{"compound": "ordered Al2Sn0.5Si0.5Te", "space_group": "I-4", "method": "PET-OMat-S (machine-learned potential)", "bulk modulus B0 [GPa]": 46}
{"compound": "C2 N2 S2 Zn1", "space_group": "C2/m", "system": "at 0.5 GPa", "method": "HSE06+D3", "calculated lowest direct band-gap energy E_dir [eV]": 3.315}
{"compound": "Fe5 Ni1 Pt4", "space_group": "Pmmm", "method": "PBEsol", "atomic volume [A^3/atom]": 12.9}
{"compound": "Cu1 Ga2 In1 Te4", "space_group": "I-42m", "method": "HSE06", "calculated Eg [eV]": 0.00}
{"compound": "Ag2 Ba1 S3 Se1 Si1", "space_group": "Cmm2", "method": "HISS", "remark": "doubtful: it includes the strain energy of another functional's geometry", "ΔE vs. Cm order [meV atom⁻¹]": 1.613}
{"compound": "Ba2CaMnO6", "space_group": "Fm-3m", "method": "CHGNet 0.3.0 (machine-learned potential)", "lowest optical-branch frequency at the BZ center (negative for an imaginary mode) [cm-1]": 77.91}
{"compound": "ordered Zr0.5Ti1.5CoSi", "space_group": "Pm", "system": "on the lattice of ZrTi3Co2Ge2", "method": "r²SCAN", "average nearest-neighbour interatomic distance [angstrom]": 2.490, "⟨d⟩ from the Si site to its 9 NNs [angstrom]": 2.617}
{"compound": "S2 Sb1 Sc4", "space_group": "Cmcm", "method": "r²SCAN", "atomic volume [A^3/atom]": 20.4}
{"compound": "L12 MnPt3", "space_group": "Pm-3m", "method": "HSE06", "calculated Eg [eV]": 0.00}
{"compound": "C10H6S2", "space_group": "P-1", "system": "at 1 GPa", "method": "SCC-DFTB+LJ (tight binding)", "remark": "doubtful", "average electron effective mass [m_e]": 5.05}
{"compound": "Cr1 F4 Sr1", "space_group": "I4/mcm", "system": "spins ferromagnetic", "method": "PBEsol+U", "largest local spin magnetic moment μ_spin [Bohr magnetons]": 3.778}
{"compound": "LiNbO2", "space_group": "P63/mmc", "system": "-3.6% uniaxial strain along [11-20]", "method": "PBEsol", "hole effective mass mh* harmonically averaged over directions [m_e]": 0.700, "strain energy per atom [meV atom⁻¹]": 17.25, "tension-positive uniaxial stress [GPa]": -16.33}